Simulation summary

vdW-DF3-opt2 gives orthorhombic AuAsS [Pca2_1, #29] a net magnetic moment μ of 0.00 μB/atom.
r²SCAN+U gives Tl2Fe(SO4)2·6H2O Tutton salt a modulus of elasticity in shear of 9 GPa and a Young's modulus of 24 GPa.
r²SCAN+rVV10 gives a (010)-oriented surface of orthorhombic BaSrMgAs2 [Cmc2_1, #36] a surface energy per unit area of 0.81 J/m2.
DFT-r2SCAN predicts that a (0001)-oriented surface of hexagonal NiTa3S6 [P6_322, #182] has a surface energy per unit area of 0.52 J/m2.